Computed values

formula & symmetry & case & functional & remark & electron work function [eV] \\
\hline
L21 TiCu$_{2}$Al & - & (110) surface, thickness t = 8.4 Å & HISS & - & 4.72 \\
TiVSi$_{4}$ & C2/m, No. 12 & (001) surface, thickness t = 7.1 Å & HSE & - & 4.46 \\
ordered Ba$_{0.5}$Sr$_{0.25}$Ca$_{0.25}$ & R3m, No. 160 & (11$\bar{2}$0) surface, thickness t = 4.2 Å & rev-vdW-DF2 & - & 2.45 \\
MnCu4S5 & I-4 & (100) surface, 8.1 Å film & BEEF-vdW & - & 5.85 \\
VMn3Te8 & - & Ga substituting for Mn in a sheet, 1 in 9 & BEEF-vdW & - & 5.08 \\
V$_{3}$CoNi$_{2}$ & P4/mmm, No. 123 & (110) surface, thickness t = 5.3 Å & HSE & - & 4.30 \\
Pt5In & - & (010) film, about 12 Å thick, with Ni for the outermost Pt & r²SCAN & doubtful & 4.35 \\
RuZn2Si & - & (10-10) film, about 10 Å thick (on the ordered crystal's own axes), with Co for the outermost Ru & GGA-PBEsol & - & 4.31 \\
Ti$_{4}$AlC$_{2}$S & P$\bar{6}$m2, No. 187 & (11$\bar{2}$0) surface, thickness t = 6.2 Å & HSE & - & 3.51 \\
VOF & P41212 & (100) surface, 9.2 Å film & GGA-PBEsol & - & 4.82 \\
HfTa$_{5}$Mo$_{4}$ & P4/mmm, No. 123 & (101) surface, thickness t = 9.5 Å & HISS & - & 3.68 \\
CeCuOS & P4/nmm, No. 129 & (100) surface, thickness t = 5.8 Å & GGA-PBEsol & - & 3.03 \\
Hf5MnFe4 & P4/mmm & (110) surface, 6.6 Å film & HSE & - & 4.46 \\
SrRhCoSi$_{2}$ & I$\bar{4}$m2, No. 119 & (100) surface, thickness t = 6.0 Å & HISS & - & 3.58 \\
Sc2AgGa2 & P4/mbm & (100) surface, 6.7 Å film & GGA-PBEsol & - & 3.59 \\
CaPdAgZn & R3m, No. 160 & (11$\bar{2}$0) surface, thickness t = 8.8 Å & HSE & - & 3.67 \\